Computed values

KCo<sub>2</sub>As<sub>2</sub> in I4/mmm; r2SCAN meta-GGA; reflectance (450 nm): 39 %; reflectance (550 nm): 36 %; reflectance (633 nm): 53 %; reflectance (650 nm): 53 %
CuAu5Ga2 in Pbam; r2SCAN meta-GGA; reflectance (450 nm): 64 %; reflectance (550 nm): 69 %; reflectance (633 nm): 72 %; reflectance (650 nm): 72 %
Sr2AuZnN in P21/m; r2SCAN meta-GGA; reflectance (450 nm): 31 %; reflectance (550 nm): 29 %; reflectance (633 nm): 31 %; reflectance (650 nm): 34 %
HfNiIrZn in I-4m2; r2SCAN meta-GGA; reflectance (450 nm): 45 %; reflectance (550 nm): 51 %; reflectance (633 nm): 56 %; reflectance (650 nm): 57 %
K2 Rb1 Sb3 Sn1 in Cm; r²SCAN+rVV10; reflectance (450 nm): 37 %; reflectance (550 nm): 36 %; reflectance (633 nm): 33 %; reflectance (650 nm): 33 %
Ca<sub>3</sub>Al<sub>4</sub>Si<sub>6</sub> in P-3m1; r2SCAN meta-GGA; reflectance (450 nm): 48 %; reflectance (550 nm): 43 %; reflectance (633 nm): 42 %; reflectance (650 nm): 42 %
Sr<sub>2</sub>NiSi<sub>3</sub> in Fmmm; r2SCAN meta-GGA; reflectance (450 nm): 35 %; reflectance (550 nm): 36 %; reflectance (633 nm): 41 %; reflectance (650 nm): 41 %
Co1 Ga1 La2 Sb1 in P4/mmm; r²SCAN+rVV10; reflectance (450 nm): 46 %; reflectance (550 nm): 49 %; reflectance (633 nm): 50 %; reflectance (650 nm): 50 %
Nb<sub>5</sub>MoMn<sub>4</sub> in P4/mmm; r2SCAN meta-GGA; reflectance (450 nm): 62 %; reflectance (550 nm): 63 %; reflectance (633 nm): 64 %; reflectance (650 nm): 64 %
Ba<sub>2</sub>MgAg<sub>6</sub>Al in R-3m; r2SCAN meta-GGA; reflectance (450 nm): 51 %; reflectance (550 nm): 68 %; reflectance (633 nm): 74 %; reflectance (650 nm): 73 %
NbMnB in P-62m; r2SCAN meta-GGA; reflectance (450 nm): 58 %; reflectance (550 nm): 56 %; reflectance (633 nm): 62 %; reflectance (650 nm): 63 %
Sc<sub>4</sub>MgZn<sub>3</sub> in R-3m; r2SCAN meta-GGA; reflectance (450 nm): 53 %; reflectance (550 nm): 50 %; reflectance (633 nm): 51 %; reflectance (650 nm): 51 %